Calculated properties

MACE-MPA-0 (machine-learned potential) run on Ta8Ge3C [P422] finished: bulk elastic modulus = 222 GPa
PET-MAD-S 1.6 (machine-learned potential) run on Mo4W2TaTi [R-3m] finished: bulk elastic modulus = 192 GPa
PBEsol run on GaNb4GeC2 [P-6m2] finished: bulk elastic modulus = 198 GPa
MACE-MPA-0 (machine-learned potential) run on PdLaGe2Si [I4mm] finished: bulk elastic modulus = 91 GPa
PBEsol run on ZrLu3O [Pm-3m] finished: bulk elastic modulus = 89 GPa
PET-OMat-S (machine-learned potential) run on MoPdNi4 [F-43m] finished: bulk elastic modulus = 216 GPa
PET-OMAD-S (machine-learned potential) run on Na2KAsO4 [I-42m] finished: bulk elastic modulus = 41 GPa
SevenNet-l3i5 (machine-learned potential) run on ordered Cs1.5Rb0.5AuP [Pm] finished: bulk elastic modulus = 13 GPa
PBEsol run on CuNiY2C [P4/mmm] finished: bulk elastic modulus = 112 GPa
MACE-MPA-0 (machine-learned potential) run on HfSc2Mg [P4/mmm] finished: bulk elastic modulus = 56 GPa
PBEsol run on WZr2Si6 [C222] finished: bulk elastic modulus = 167 GPa
LDA run on Al2SiTe [I-42d] finished: bulk elastic modulus = 59 GPa